Relaxed structures from a DFT study of As substituting for Si at the metastable form of the coincidence interface of C54 TiSi2(001) with N-terminated wurtzite AlN(000-1)

They can include metastable forms and reference structures, such as a clean host or a free molecule. Learned potentials proposed many of the starting structures, and made any amorphous part.

A slab (Al36AsN36Si53Ti27, net moment 5 μB), relaxed in r2SCAN with the first 30 atoms held:
153
Lattice="9.5153 0 0 4.7153 8.2648 0 0 0 36.88" pbc="T T F"
N 11.171 5.067 13.536
N 3.264 2.288 13.556
N 4.846 5.055 13.551
N 8.016 5.071 13.63
N 9.573 7.799 13.648
N 6.41 7.801 13.685
N 6.425 2.31 13.767
N 9.617 2.317 13.761
N 12.746 7.788 13.779
Al 3.284 0.491 14.213
Al 4.761 3.267 14.203
Al 11.278 3.281 14.186
Al 6.401 5.943 14.205
Al 12.765 5.861 14.19
Al 9.617 5.959 14.163
Al 6.406 0.45 14.312
Al 9.639 0.461 14.348
Al 8.016 3.275 14.295
Si 3.304 4.128 16.388
Si 3.281 1.24 16.669
Si 5.774 5.519 16.674
Si 10.285 5.495 16.679
Si 0.882 0.023 16.814
Si 5.889 0.046 16.786
Ti 5.778 2.685 16.751
Ti 10.445 2.698 16.806
Si 8.1 3.957 16.783
Ti 8.064 6.863 16.813
Ti 12.829 6.898 16.798
Si 8.169 1.311 16.921
N 3.279 0.467 6.529
N 8.025 3.222 6.5
N 12.767 5.977 6.547
N 6.453 0.467 6.555
N 9.625 0.471 6.556
N 4.849 3.221 6.576
N 11.194 3.221 6.565
N 6.425 5.976 6.56
N 9.597 5.973 6.578
Al 3.226 2.26 6.866
Al 6.496 2.332 6.88
Al 9.591 2.356 6.86
Al 7.979 5.007 6.864
Al 11.238 5.04 6.869
Al 4.818 5.106 6.87
Al 6.461 7.808 6.862
Al 9.531 7.844 6.882
Al 12.756 7.755 6.883
N 3.281 2.315 8.842
N 6.425 2.283 8.828
N 9.604 2.274 8.834
N 4.851 5.032 8.842
N 8.02 5.062 8.836
N 11.156 5.059 8.846
N 6.374 7.818 8.831
N 9.612 7.805 8.831
N 12.752 7.849 8.829
Al 3.273 0.463 9.231
Al 12.764 5.985 9.218
Al 6.458 0.47 9.345
Al 9.616 0.472 9.348
Al 4.858 3.212 9.316
Al 8.025 3.212 9.264
Al 11.183 3.213 9.252
Al 6.425 5.982 9.27
Al 9.59 5.978 9.312
N 3.276 0.451 11.196
N 4.869 3.21 11.234
N 11.181 3.212 11.206
N 6.431 5.987 11.211
N 9.585 5.987 11.224
N 12.77 5.998 11.188
N 6.461 0.471 11.289
N 9.614 0.469 11.295
N 8.021 3.211 11.253
Al 4.843 5.064 11.65
Al 11.184 5.06 11.629
Al 3.263 2.289 11.653
Al 8.006 5.061 11.694
Al 6.417 7.807 11.733
Al 9.57 7.812 11.714
Al 6.439 2.308 11.765
Al 9.615 2.31 11.755
Al 12.756 7.797 11.774
Si 4.468 3.386 18.816
Ti 11.666 4.776 18.785
Ti 4.54 0.64 18.874
Si 2.23 2.043 18.877
Si 6.926 2.028 18.919
Si 9.27 3.378 18.923
Ti 6.905 4.778 18.884
Si 4.562 6.163 18.867
Si 9.326 6.17 18.887
Si 6.845 7.524 18.902
Si 11.614 7.513 18.921
Ti 9.311 0.637 19.02
Ti 2.166 0.649 21.034
Ti 6.933 0.636 21.049
Si 4.578 2.056 21.013
Si 2.114 3.396 21.006
Si 6.876 3.386 21.027
Ti 4.527 4.766 21.011
Ti 9.283 4.785 21.037
Si 11.695 6.139 21.019
Si 6.931 6.167 21.025
Si 9.241 7.518 21.037
Si 9.325 2.058 21.067
Si 4.481 7.477 21.063
Si 5.741 4.101 23.144
Si 8.064 5.472 23.149
Si 0.949 1.325 23.158
Si 5.684 1.307 23.162
Ti 3.348 2.709 23.163
Ti 8.095 2.713 23.154
Si 10.52 4.102 23.163
Si 3.3 5.445 23.174
Ti 5.714 6.84 23.154
Ti 10.47 6.837 23.173
Si 8.122 8.235 23.167
Si 12.87 8.219 23.167
Si 8.094 4.125 25.236
Si 3.371 1.3 25.328
Si 8.069 1.304 25.252
Ti 5.728 2.717 25.291
Ti 10.515 2.693 25.307
Si 3.363 4.101 25.338
Si 5.663 5.434 25.262
Si 10.49 5.449 25.329
Ti 8.066 6.831 25.314
Ti 12.844 6.861 25.334
Si 10.464 8.229 25.346
Si 5.731 8.259 25.255
Si 9.171 3.365 27.296
Ti 9.301 0.669 27.402
Si 6.995 1.974 27.419
Ti 6.923 4.842 27.417
Si 9.348 6.107 27.446
Si 6.731 7.587 27.424
Si 2.263 1.867 27.479
Si 4.574 3.531 27.455
Si 4.592 6.121 27.466
Si 11.621 7.642 27.519
Ti 4.539 0.614 27.628
Ti 11.607 4.699 27.57
Si 10.459 2.593 29.312
Si 7.905 6.753 29.283
Si 6.128 3.06 29.377
Si 12.768 6.439 29.376
Ti 8.77 4.441 29.504
Ti 3.475 2.844 29.596
Ti 10.382 6.935 29.639
As 4.983 1.018 30.284
Si 11.333 4.654 30.312

A slab (Al36N36Si54Ti27, net moment 5 μB), relaxed in r2SCAN with the first 30 atoms held:
153
Lattice="9.5153 0 0 4.7153 8.2648 0 0 0 36.88" pbc="T T F"
N 11.171 5.067 13.536
N 3.264 2.288 13.556
N 4.846 5.055 13.551
N 8.016 5.071 13.63
N 9.573 7.799 13.648
N 6.41 7.801 13.685
N 6.425 2.31 13.767
N 9.617 2.317 13.761
N 12.746 7.788 13.779
Al 3.284 0.491 14.213
Al 4.761 3.267 14.203
Al 11.278 3.281 14.186
Al 6.401 5.943 14.205
Al 12.765 5.861 14.19
Al 9.617 5.959 14.163
Al 6.406 0.45 14.312
Al 9.639 0.461 14.348
Al 8.016 3.275 14.295
Si 3.304 4.128 16.388
Si 3.281 1.24 16.669
Si 5.774 5.519 16.674
Si 10.285 5.495 16.679
Si 0.882 0.023 16.814
Si 5.889 0.046 16.786
Ti 5.778 2.685 16.751
Ti 10.445 2.698 16.806
Si 8.1 3.957 16.783
Ti 8.064 6.863 16.813
Ti 12.829 6.898 16.798
Si 8.169 1.311 16.921
N 3.279 0.467 6.529
N 8.025 3.222 6.5
N 12.767 5.977 6.546
N 6.453 0.467 6.555
N 9.625 0.472 6.556
N 4.849 3.221 6.576
N 11.195 3.221 6.565
N 6.425 5.976 6.559
N 9.597 5.973 6.578
Al 3.225 2.26 6.866
Al 6.496 2.332 6.88
Al 9.592 2.357 6.86
Al 7.979 5.006 6.864
Al 11.238 5.039 6.869
Al 4.817 5.105 6.871
Al 6.461 7.809 6.862
Al 9.531 7.844 6.882
Al 12.756 7.754 6.882
N 3.281 2.315 8.842
N 6.425 2.283 8.828
N 9.604 2.274 8.834
N 4.851 5.032 8.842
N 8.02 5.063 8.835
N 11.156 5.059 8.846
N 6.374 7.818 8.831
N 9.612 7.805 8.83
N 12.752 7.85 8.829
Al 3.274 0.463 9.231
Al 12.764 5.986 9.218
Al 6.458 0.47 9.344
Al 9.615 0.472 9.349
Al 4.858 3.212 9.317
Al 8.025 3.212 9.264
Al 11.183 3.213 9.251
Al 6.425 5.982 9.271
Al 9.59 5.978 9.312
N 3.276 0.451 11.196
N 4.869 3.21 11.234
N 11.181 3.212 11.206
N 6.431 5.987 11.211
N 9.585 5.987 11.224
N 12.77 5.998 11.188
N 6.461 0.471 11.289
N 9.614 0.469 11.295
N 8.021 3.211 11.253
Al 11.184 5.06 11.629
Al 3.262 2.289 11.653
Al 4.843 5.064 11.65
Al 8.006 5.061 11.694
Al 6.417 7.807 11.733
Al 9.57 7.812 11.714
Al 6.439 2.308 11.765
Al 9.615 2.31 11.755
Al 12.756 7.797 11.775
Si 4.47 3.387 18.818
Ti 11.668 4.778 18.785
Ti 4.541 0.643 18.875
Si 2.232 2.046 18.877
Si 6.929 2.031 18.919
Si 9.272 3.38 18.922
Ti 6.907 4.78 18.884
Si 4.564 6.165 18.868
Si 9.327 6.173 18.887
Si 6.846 7.526 18.902
Si 11.616 7.517 18.921
Ti 9.313 0.64 19.02
Ti 2.168 0.651 21.034
Si 4.581 2.059 21.014
Si 2.119 3.398 21.007
Si 6.877 3.389 21.028
Ti 4.53 4.768 21.012
Ti 9.286 4.787 21.037
Si 11.697 6.142 21.018
Si 6.934 6.17 21.024
Si 9.242 7.52 21.038
Ti 6.933 0.639 21.05
Si 9.328 2.061 21.066
Si 4.485 7.48 21.062
Si 5.745 4.103 23.149
Si 8.065 5.473 23.148
Si 0.953 1.328 23.157
Si 5.686 1.31 23.169
Ti 3.351 2.712 23.165
Ti 8.1 2.717 23.152
Si 10.521 4.105 23.164
Si 3.303 5.45 23.169
Ti 5.717 6.843 23.153
Ti 10.472 6.84 23.173
Si 8.125 8.239 23.169
Si 12.872 8.221 23.163
Si 8.078 1.308 25.243
Si 8.089 4.124 25.238
Si 3.373 1.305 25.331
Ti 5.731 2.721 25.302
Ti 10.516 2.696 25.308
Si 3.354 4.112 25.33
Si 5.661 5.44 25.266
Si 10.488 5.452 25.331
Ti 8.065 6.832 25.312
Ti 12.844 6.864 25.328
Si 5.734 8.259 25.255
Si 10.471 8.227 25.35
Si 9.172 3.367 27.293
Ti 9.301 0.664 27.402
Si 7.018 1.93 27.408
Si 4.53 3.55 27.442
Ti 6.915 4.837 27.422
Si 6.733 7.581 27.422
Si 2.255 1.858 27.485
Si 4.582 6.13 27.466
Si 9.343 6.114 27.45
Si 11.624 7.635 27.531
Ti 4.552 0.642 27.623
Ti 11.598 4.696 27.57
Si 10.451 2.59 29.318
Si 6.052 2.998 29.326
Si 7.925 6.797 29.294
Si 12.773 6.445 29.388
Ti 8.761 4.446 29.483
Ti 3.466 2.848 29.606
Ti 10.391 6.928 29.666
Si 5.009 1.011 30.247
Si 11.31 4.643 30.316

A slab (Al36AsN36Si53Ti27, net moment 5 μB), relaxed in r2SCAN with the first 30 atoms held:
153
Lattice="9.5153 0 0 4.7153 8.2648 0 0 0 36.88" pbc="T T F"
N 11.171 5.067 13.536
N 3.264 2.288 13.556
N 4.846 5.055 13.551
N 8.016 5.071 13.63
N 9.573 7.799 13.648
N 6.41 7.801 13.685
N 6.425 2.31 13.767
N 9.617 2.317 13.761
N 12.746 7.788 13.779
Al 3.284 0.491 14.213
Al 4.761 3.267 14.203
Al 11.278 3.281 14.186
Al 6.401 5.943 14.205
Al 12.765 5.861 14.19
Al 9.617 5.959 14.163
Al 6.406 0.45 14.312
Al 9.639 0.461 14.348
Al 8.016 3.275 14.295
Si 3.304 4.128 16.388
Si 3.281 1.24 16.669
Si 5.774 5.519 16.674
Si 10.285 5.495 16.679
Si 0.882 0.023 16.814
Si 5.889 0.046 16.786
Ti 5.778 2.685 16.751
Ti 10.445 2.698 16.806
Si 8.1 3.957 16.783
Ti 8.064 6.863 16.813
Ti 12.829 6.898 16.798
Si 8.169 1.311 16.921
N 3.279 0.467 6.53
N 8.025 3.221 6.501
N 12.767 5.976 6.546
N 6.453 0.467 6.555
N 9.625 0.471 6.557
N 4.849 3.221 6.577
N 11.195 3.22 6.567
N 6.425 5.976 6.561
N 9.597 5.973 6.578
Al 3.225 2.26 6.866
Al 6.495 2.331 6.881
Al 9.592 2.356 6.86
Al 7.978 5.007 6.864
Al 11.238 5.039 6.869
Al 4.818 5.105 6.87
Al 6.461 7.807 6.862
Al 9.531 7.843 6.882
Al 12.757 7.754 6.883
N 3.282 2.315 8.843
N 6.426 2.283 8.829
N 9.604 2.274 8.835
N 4.85 5.032 8.842
N 8.02 5.062 8.836
N 11.157 5.06 8.846
N 6.374 7.819 8.831
N 9.612 7.805 8.831
N 12.752 7.849 8.83
Al 3.274 0.463 9.232
Al 11.183 3.213 9.25
Al 12.765 5.985 9.218
Al 6.458 0.469 9.344
Al 9.616 0.472 9.349
Al 4.858 3.212 9.317
Al 8.025 3.212 9.265
Al 6.425 5.982 9.268
Al 9.59 5.978 9.312
N 3.276 0.451 11.197
N 4.869 3.21 11.235
N 11.181 3.212 11.205
N 6.431 5.987 11.21
N 9.585 5.987 11.224
N 12.77 5.998 11.188
N 6.461 0.472 11.289
N 9.614 0.469 11.296
N 8.021 3.211 11.254
Al 4.843 5.064 11.65
Al 11.184 5.06 11.629
Al 3.262 2.289 11.653
Al 8.006 5.062 11.694
Al 6.417 7.807 11.733
Al 9.57 7.812 11.715
Al 6.439 2.308 11.765
Al 9.616 2.31 11.754
Al 12.756 7.797 11.775
Si 4.468 3.39 18.815
Ti 11.665 4.775 18.781
Ti 4.54 0.641 18.87
Si 2.23 2.042 18.874
Si 6.929 2.031 18.92
Si 9.27 3.377 18.926
Ti 6.907 4.779 18.888
Si 4.562 6.162 18.872
Si 9.327 6.17 18.886
Si 6.842 7.521 18.903
Si 11.614 7.513 18.918
Ti 9.31 0.638 19.023
Ti 6.934 0.634 21.045
Ti 2.162 0.652 21.033
Si 4.575 2.059 21.003
Si 2.113 3.395 21.001
Si 6.88 3.385 21.041
Ti 4.533 4.763 21.018
Ti 9.281 4.787 21.039
Si 11.703 6.134 21.005
Si 6.934 6.168 21.038
Si 9.236 7.529 21.025
Si 9.321 2.055 21.077
Si 4.483 7.477 21.073
Si 5.691 1.332 23.137
Ti 10.464 6.825 23.14
Si 0.954 1.322 23.168
Ti 3.349 2.718 23.155
Ti 8.106 2.724 23.182
Si 5.755 4.1 23.167
Si 10.525 4.098 23.157
Si 3.302 5.437 23.165
Si 8.057 5.453 23.166
Ti 5.707 6.825 23.174
Si 8.101 8.231 23.155
Si 12.862 8.229 23.173
Si 10.454 8.237 25.237
Si 3.317 1.321 25.276
Si 8.044 1.303 25.28
Ti 5.729 2.698 25.309
Ti 10.476 2.704 25.31
Si 3.357 4.105 25.337
Si 8.108 4.133 25.319
Si 5.682 5.416 25.307
Si 10.473 5.447 25.295
Ti 8.067 6.844 25.311
Ti 12.857 6.839 25.309
Si 5.692 8.245 25.265
Si 11.602 7.666 27.32
Ti 4.48 0.548 27.389
Ti 9.257 0.641 27.398
Si 4.488 3.288 27.427
Si 9.389 6.169 27.434
Si 6.739 7.626 27.448
Si 2.213 1.863 27.483
As 9.318 3.285 27.479
Ti 6.926 4.846 27.51
Si 4.688 6.192 27.469
Si 6.828 1.941 27.582
Ti 11.704 4.905 27.552
Si 7.988 6.783 29.288
Si 12.925 6.938 29.367
Si 4.803 2.011 29.514
Si 2.33 3.123 29.548
Ti 4.542 4.615 29.512
Ti 9.244 4.577 29.537
Ti 10.403 7.463 29.508
Si 6.923 3.243 29.62
Si 11.585 5.279 30.357

A slab (Al36AsN36Si53Ti27, net moment 5 μB), relaxed in r2SCAN with the first 30 atoms held:
153
Lattice="9.5153 0 0 4.7153 8.2648 0 0 0 36.88" pbc="T T F"
N 11.171 5.067 13.536
N 3.264 2.288 13.556
N 4.846 5.055 13.551
N 8.016 5.071 13.63
N 9.573 7.799 13.648
N 6.41 7.801 13.685
N 6.425 2.31 13.767
N 9.617 2.317 13.761
N 12.746 7.788 13.779
Al 3.284 0.491 14.213
Al 4.761 3.267 14.203
Al 11.278 3.281 14.186
Al 6.401 5.943 14.205
Al 12.765 5.861 14.19
Al 9.617 5.959 14.163
Al 6.406 0.45 14.312
Al 9.639 0.461 14.348
Al 8.016 3.275 14.295
Si 3.304 4.128 16.388
Si 3.281 1.24 16.669
Si 5.774 5.519 16.674
Si 10.285 5.495 16.679
Si 0.882 0.023 16.814
Si 5.889 0.046 16.786
Ti 5.778 2.685 16.751
Ti 10.445 2.698 16.806
Si 8.1 3.957 16.783
Ti 8.064 6.863 16.813
Ti 12.829 6.898 16.798
Si 8.169 1.311 16.921
N 3.279 0.467 6.53
N 8.025 3.222 6.501
N 12.767 5.977 6.547
N 6.453 0.467 6.555
N 9.625 0.472 6.556
N 4.848 3.222 6.576
N 11.194 3.221 6.565
N 6.425 5.976 6.56
N 9.597 5.973 6.578
Al 3.225 2.26 6.866
Al 6.496 2.332 6.88
Al 9.591 2.357 6.86
Al 7.979 5.007 6.864
Al 11.238 5.04 6.869
Al 4.817 5.106 6.871
Al 6.461 7.808 6.862
Al 9.531 7.844 6.882
Al 12.756 7.755 6.883
N 3.281 2.316 8.842
N 6.425 2.283 8.828
N 9.604 2.274 8.834
N 4.85 5.032 8.842
N 8.019 5.063 8.836
N 11.156 5.059 8.846
N 6.374 7.818 8.831
N 9.612 7.805 8.831
N 12.752 7.85 8.829
Al 3.273 0.463 9.231
Al 12.764 5.986 9.218
Al 6.457 0.47 9.345
Al 9.615 0.472 9.348
Al 4.858 3.212 9.316
Al 8.025 3.212 9.264
Al 11.183 3.213 9.252
Al 6.425 5.982 9.271
Al 9.59 5.978 9.312
N 3.276 0.451 11.196
N 4.869 3.21 11.234
N 11.181 3.212 11.206
N 6.431 5.987 11.211
N 9.585 5.987 11.224
N 12.77 5.998 11.188
N 6.461 0.472 11.289
N 9.614 0.469 11.295
N 8.02 3.211 11.253
Al 4.843 5.064 11.65
Al 11.184 5.06 11.629
Al 3.262 2.289 11.653
Al 8.006 5.061 11.694
Al 6.417 7.807 11.733
Al 9.57 7.812 11.714
Al 6.439 2.308 11.765
Al 9.615 2.309 11.755
Al 12.756 7.797 11.775
Si 4.469 3.388 18.814
Ti 11.665 4.773 18.779
Ti 4.54 0.638 18.87
Si 2.23 2.04 18.874
Si 6.928 2.03 18.919
Si 9.27 3.378 18.927
Ti 6.906 4.779 18.887
Si 4.564 6.163 18.87
Si 9.326 6.169 18.888
Si 6.841 7.519 18.906
Si 11.614 7.511 18.917
Ti 9.31 0.637 19.023
Ti 6.938 0.632 21.042
Ti 2.164 0.652 21.036
Si 4.575 2.058 20.998
Si 2.112 3.393 21.001
Si 6.88 3.383 21.036
Ti 4.532 4.762 21.012
Ti 9.281 4.787 21.045
Si 11.704 6.135 21.005
Si 6.936 6.168 21.043
Si 9.236 7.526 21.028
Si 9.325 2.055 21.078
Si 4.488 7.472 21.073
Si 5.693 1.326 23.123
Ti 10.462 6.817 23.145
Si 0.953 1.318 23.171
Ti 3.351 2.718 23.153
Ti 8.105 2.724 23.178
Si 5.757 4.111 23.152
Si 10.527 4.096 23.161
Si 3.301 5.434 23.161
Si 8.054 5.445 23.18
Ti 5.709 6.827 23.187
Si 8.101 8.232 23.159
Si 12.862 8.218 23.167
Si 10.45 8.239 25.222
Si 3.306 1.318 25.279
Si 8.091 1.315 25.28
Ti 5.715 2.704 25.259
Ti 10.477 2.699 25.306
Si 3.371 4.116 25.337
Si 5.713 5.411 25.322
Si 10.48 5.429 25.317
Ti 12.879 6.828 25.301
Ti 8.08 6.851 25.306
Si 5.702 8.249 25.295
Si 8.121 4.105 25.355
Si 11.604 7.624 27.282
Ti 4.498 0.58 27.409
Si 6.818 1.887 27.362
Si 4.514 3.273 27.426
Si 9.35 3.423 27.414
Si 9.367 6.167 27.436
Si 6.778 7.625 27.441
Ti 9.239 0.652 27.476
Si 2.192 1.957 27.467
Si 4.736 6.176 27.477
Ti 6.953 4.805 27.557
Ti 11.72 4.894 27.599
Si 7.816 2.72 29.278
Si 7.989 6.792 29.325
Si 12.985 6.983 29.322
Si 5.301 2.075 29.462
Ti 4.487 4.582 29.55
Ti 10.434 7.487 29.483
Ti 9.367 4.695 29.551
As 2.165 3.184 29.692
Si 11.681 5.46 30.474

A slab (Al36AsN36Si53Ti27, net moment 5 μB), relaxed in r2SCAN with the first 30 atoms held:
153
Lattice="9.5153 0 0 4.7153 8.2648 0 0 0 36.88" pbc="T T F"
N 11.171 5.067 13.536
N 3.264 2.288 13.556
N 4.846 5.055 13.551
N 8.016 5.071 13.63
N 9.573 7.799 13.648
N 6.41 7.801 13.685
N 6.425 2.31 13.767
N 9.617 2.317 13.761
N 12.746 7.788 13.779
Al 3.284 0.491 14.213
Al 4.761 3.267 14.203
Al 11.278 3.281 14.186
Al 6.401 5.943 14.205
Al 12.765 5.861 14.19
Al 9.617 5.959 14.163
Al 6.406 0.45 14.312
Al 9.639 0.461 14.348
Al 8.016 3.275 14.295
Si 3.304 4.128 16.388
Si 3.281 1.24 16.669
Si 5.774 5.519 16.674
Si 10.285 5.495 16.679
Si 0.882 0.023 16.814
Si 5.889 0.046 16.786
Ti 5.778 2.685 16.751
Ti 10.445 2.698 16.806
Si 8.1 3.957 16.783
Ti 8.064 6.863 16.813
Ti 12.829 6.898 16.798
Si 8.169 1.311 16.921
N 3.279 0.467 6.531
N 8.025 3.221 6.502
N 12.767 5.976 6.548
N 6.453 0.466 6.555
N 9.625 0.471 6.557
N 4.848 3.221 6.577
N 11.195 3.22 6.565
N 6.425 5.976 6.559
N 9.597 5.973 6.578
Al 3.225 2.26 6.866
Al 6.495 2.331 6.881
Al 9.592 2.356 6.86
Al 7.979 5.007 6.865
Al 11.238 5.038 6.869
Al 4.817 5.105 6.871
Al 6.46 7.808 6.862
Al 9.531 7.843 6.882
Al 12.757 7.755 6.883
N 3.282 2.315 8.842
N 6.425 2.282 8.829
N 9.604 2.273 8.835
N 4.851 5.032 8.842
N 8.019 5.062 8.836
N 11.156 5.059 8.846
N 6.374 7.817 8.831
N 9.612 7.804 8.831
N 12.752 7.849 8.83
Al 3.274 0.463 9.231
Al 12.764 5.985 9.218
Al 6.458 0.469 9.345
Al 9.615 0.472 9.348
Al 4.858 3.211 9.316
Al 8.025 3.212 9.264
Al 11.183 3.213 9.251
Al 6.425 5.982 9.272
Al 9.59 5.978 9.312
N 3.276 0.451 11.196
N 4.869 3.21 11.234
N 11.181 3.212 11.206
N 6.431 5.987 11.212
N 9.585 5.987 11.224
N 12.771 5.998 11.188
N 6.461 0.472 11.289
N 9.614 0.469 11.295
N 8.02 3.211 11.254
Al 4.843 5.064 11.65
Al 11.184 5.06 11.629
Al 3.262 2.289 11.653
Al 8.007 5.061 11.694
Al 6.417 7.807 11.733
Al 9.57 7.811 11.714
Al 6.439 2.308 11.765
Al 9.615 2.31 11.754
Al 12.756 7.796 11.774
Si 4.468 3.386 18.815
Ti 11.665 4.772 18.78
Ti 4.539 0.638 18.871
Si 2.229 2.04 18.873
Si 6.929 2.028 18.921
Si 9.269 3.376 18.926
Ti 6.905 4.777 18.887
Si 4.563 6.162 18.871
Si 9.325 6.168 18.887
Si 6.839 7.518 18.905
Si 11.613 7.511 18.918
Ti 9.309 0.635 19.022
Ti 6.935 0.631 21.047
Ti 2.161 0.65 21.031
Si 4.572 2.058 21.003
Si 2.112 3.392 21
Si 6.879 3.382 21.038
Ti 4.532 4.76 21.014
Ti 9.279 4.786 21.041
Si 11.703 6.133 21.007
Si 6.936 6.168 21.041
Si 9.233 7.527 21.028
Si 9.322 2.055 21.075
Si 4.484 7.474 21.077
Si 5.691 1.332 23.132
Ti 10.461 6.822 23.142
Si 0.947 1.312 23.158
Ti 3.345 2.719 23.159
Ti 8.105 2.722 23.182
Si 5.757 4.108 23.156
Si 10.526 4.1 23.155
Si 3.303 5.434 23.165
Si 8.054 5.443 23.175
Ti 5.709 6.825 23.185
Si 8.098 8.233 23.152
Si 12.863 8.222 23.177
Si 10.449 8.243 25.224
Si 3.306 1.325 25.282
Si 8.073 1.335 25.314
Ti 5.713 2.707 25.28
Ti 10.478 2.694 25.277
Si 3.369 4.114 25.346
Si 8.107 4.099 25.349
Si 5.713 5.407 25.325
Si 10.471 5.441 25.307
Ti 12.867 6.829 25.305
Ti 8.078 6.852 25.302
Si 5.701 8.249 25.279
Si 11.591 7.646 27.3
Ti 4.478 0.563 27.391
Si 6.774 1.874 27.388
Si 9.441 3.507 27.351
Si 9.339 6.177 27.433
Si 6.773 7.6 27.438
Ti 9.261 0.631 27.457
Si 2.157 1.921 27.468
Si 4.518 3.296 27.467
Si 4.722 6.169 27.461
Ti 6.949 4.774 27.555
Ti 11.714 4.915 27.576
As 8.188 2.51 29.179
Si 7.883 6.672 29.339
Si 12.933 6.992 29.302
Si 2.251 3.155 29.545
Ti 10.36 7.414 29.48
Si 4.58 2.038 29.556
Ti 4.551 4.633 29.551
Ti 9.401 4.71 29.561
Si 11.703 5.339 30.411

A slab (Al36AsN36Si53Ti27, net moment 5 μB), relaxed in r2SCAN with the first 30 atoms held:
153
Lattice="9.5153 0 0 4.7153 8.2648 0 0 0 36.88" pbc="T T F"
N 11.171 5.067 13.536
N 3.264 2.288 13.556
N 4.846 5.055 13.551
N 8.016 5.071 13.63
N 9.573 7.799 13.648
N 6.41 7.801 13.685
N 6.425 2.31 13.767
N 9.617 2.317 13.761
N 12.746 7.788 13.779
Al 3.284 0.491 14.213
Al 4.761 3.267 14.203
Al 11.278 3.281 14.186
Al 6.401 5.943 14.205
Al 12.765 5.861 14.19
Al 9.617 5.959 14.163
Al 6.406 0.45 14.312
Al 9.639 0.461 14.348
Al 8.016 3.275 14.295
Si 3.304 4.128 16.388
Si 3.281 1.24 16.669
Si 5.774 5.519 16.674
Si 10.285 5.495 16.679
Si 0.882 0.023 16.814
Si 5.889 0.046 16.786
Ti 5.778 2.685 16.751
Ti 10.445 2.698 16.806
Si 8.1 3.957 16.783
Ti 8.064 6.863 16.813
Ti 12.829 6.898 16.798
Si 8.169 1.311 16.921
N 3.279 0.467 6.53
N 8.025 3.222 6.501
N 12.767 5.977 6.547
N 6.453 0.467 6.555
N 9.625 0.471 6.556
N 4.849 3.222 6.576
N 11.194 3.221 6.565
N 6.425 5.976 6.559
N 9.597 5.973 6.578
Al 3.226 2.26 6.866
Al 6.496 2.332 6.88
Al 9.591 2.356 6.86
Al 7.978 5.007 6.864
Al 11.238 5.04 6.87
Al 4.818 5.106 6.87
Al 6.461 7.807 6.862
Al 9.531 7.844 6.882
Al 12.757 7.755 6.883
N 3.281 2.316 8.842
N 6.425 2.283 8.828
N 9.605 2.274 8.834
N 4.85 5.032 8.842
N 8.02 5.062 8.836
N 11.156 5.059 8.845
N 6.374 7.818 8.831
N 9.612 7.804 8.831
N 12.752 7.849 8.829
Al 3.273 0.463 9.231
Al 12.764 5.985 9.218
Al 6.458 0.469 9.345
Al 9.616 0.472 9.349
Al 4.858 3.212 9.317
Al 8.025 3.212 9.264
Al 11.183 3.213 9.253
Al 6.425 5.982 9.269
Al 9.59 5.978 9.312
N 3.276 0.451 11.196
N 4.869 3.21 11.234
N 11.181 3.212 11.207
N 6.431 5.987 11.211
N 9.585 5.987 11.224
N 12.77 5.998 11.188
N 6.461 0.472 11.289
N 9.614 0.469 11.295
N 8.021 3.211 11.253
Al 4.843 5.064 11.65
Al 11.184 5.061 11.63
Al 3.263 2.289 11.653
Al 8.006 5.061 11.694
Al 6.417 7.807 11.733
Al 9.57 7.812 11.714
Al 6.439 2.308 11.765
Al 9.615 2.309 11.755
Al 12.756 7.797 11.775
Si 4.469 3.388 18.813
Ti 11.666 4.773 18.779
Ti 4.54 0.64 18.869
Si 2.23 2.042 18.875
Si 6.929 2.031 18.921
Si 9.269 3.377 18.928
Ti 6.906 4.779 18.888
Si 4.563 6.164 18.871
Si 9.327 6.168 18.888
Si 6.842 7.52 18.906
Si 11.614 7.512 18.916
Ti 9.31 0.638 19.023
Ti 6.937 0.632 21.044
Ti 2.162 0.653 21.035
Si 4.572 2.06 21
Si 2.111 3.395 21.002
Si 6.882 3.384 21.038
Ti 4.535 4.762 21.011
Ti 9.282 4.788 21.046
Si 11.707 6.132 21.002
Si 6.938 6.169 21.045
Si 9.233 7.53 21.026
Si 9.326 2.057 21.078
Si 4.487 7.475 21.077
Si 5.694 1.332 23.124
Ti 10.466 6.822 23.13
Si 0.95 1.312 23.173
Ti 3.347 2.722 23.158
Ti 8.109 2.724 23.182
Si 5.757 4.11 23.154
Si 10.526 4.108 23.169
Si 3.306 5.439 23.159
Si 8.057 5.444 23.184
Ti 5.71 6.829 23.188
Si 8.099 8.232 23.155
Si 12.866 8.227 23.174
Si 10.457 8.236 25.206
Si 3.312 1.331 25.274
Si 8.081 1.331 25.317
Ti 5.716 2.704 25.268
Ti 10.483 2.697 25.296
Si 3.358 4.118 25.34
Si 5.718 5.406 25.321
Si 10.459 5.468 25.321
Ti 12.873 6.832 25.297
Ti 8.075 6.858 25.318
Si 5.705 8.249 25.3
Si 8.129 4.094 25.354
Si 11.585 7.659 27.291
Ti 4.516 0.601 27.352
Si 6.808 1.927 27.395
Si 4.532 3.337 27.445
Si 9.423 3.446 27.404
Si 4.723 6.188 27.448
Si 9.295 6.189 27.447
Ti 9.259 0.651 27.485
Si 2.187 1.906 27.491
Si 6.812 7.593 27.483
Ti 6.953 4.767 27.555
Ti 11.719 4.931 27.558
Si 8.108 2.558 29.186
Si 12.911 7.018 29.287
Si 4.682 2.065 29.508
Si 2.3 3.186 29.535
Ti 4.566 4.673 29.548
Ti 10.317 7.433 29.453
Ti 9.367 4.677 29.557
As 7.691 6.582 29.588
Si 11.68 5.362 30.386
